Task: estimate the r²SCAN+rVV10 result for In₂La₆ON (Fm3̄m, #225).
Answer: number of 5d electrons per lanthanum atom in filled states 1.9, mean energy of the filled lanthanum 5d states measured from the Fermi level -1.76 eV, number of 4f electrons per lanthanum atom in filled states 0.1, mean energy of the filled lanthanum 4f states measured from the Fermi level -2.12 eV, number of 5s electrons per indium atom in filled states 1.2 and mean energy of the filled indium 5s states measured from the Fermi level -5.24 eV

Q: What does r²SCAN give for PdNb₉As₇ (P6̄, #174)?
A: The number of 4p electrons per arsenic atom in filled states is 3.5 and the mean energy of the filled arsenic 4p states measured from the Fermi level is -4.50 eV.

Q: What does r²SCAN+rVV10 give for RbLaHgTe3 (Cmcm)?
A: The number of 4p electrons per rubidium atom in filled states is 6.0, the Rb 4p-band center vs. VBM (occupied states) is -11.01 eV, the number of 5d electrons per lanthanum atom in filled states is 1.9, the number of 4f electrons per lanthanum atom in filled states is 0.2, the La 4f-band center vs. VBM (occupied states) is -0.86 eV and the number of 5d electrons per mercury atom in filled states is 9.9.

Q: What does r²SCAN give for Y2(CN2)3 (R-3c)?
A: The number of 4d electrons per yttrium atom in filled states is 1.2, the Y 4d-band center vs. VBM (occupied states) is -3.40 eV, the number of 2p electrons per carbon atom in filled states is 1.9, the C 2p-band center vs. VBM (occupied states) is -4.31 eV, the number of 2p electrons per nitrogen atom in filled states is 3.9 and the N 2p-band center vs. VBM (occupied states) is -2.83 eV.

Task: estimate the r²SCAN+U result for Ce₂BrCl₅ (Pm, #6).
Answer: number of 5d electrons per cerium atom in filled states 1.5, number of 4f electrons per cerium atom in filled states 1.2, Ce 4f-band center vs. VBM (occupied states) -0.19 eV, number of 4p electrons per bromine atom in filled states 5.3, Br 4p-band center vs. VBM (occupied states) -2.13 eV and number of 3p electrons per chlorine atom in filled states 5.4

Task: estimate the r²SCAN+rVV10 result for SbXeF7 (P21/c).
Answer: number of 2p electrons per fluorine atom in filled states 5.5 and F 2p-band center vs. VBM (occupied states) -2.17 eV

Task: estimate the r²SCAN+rVV10 result for PuHCl₆ (C2/c, #15).
Answer: number of 6d electrons per plutonium atom in filled states 2.4, number of 5f electrons per plutonium atom in filled states 4.9, Pu 5f-band center vs. VBM (occupied states) -1.27 eV, number of 1s electrons per hydrogen atom in filled states 0.5, H 1s-band center vs. VBM (occupied states) -5.46 eV and number of 3p electrons per chlorine atom in filled states 5.2

Task: estimate the r²SCAN result for Zn₃CuSc (P2₁/m, #11).
Answer: number of 3d electrons per scandium atom in filled states 2.1, mean energy of the filled scandium 3d states measured from the Fermi level -2.00 eV, number of 3d electrons per copper atom in filled states 9.7, mean energy of the filled copper 3d states measured from the Fermi level -3.69 eV, number of 3d electrons per zinc atom in filled states 10 and mean energy of the filled zinc 3d states measured from the Fermi level -7.62 eV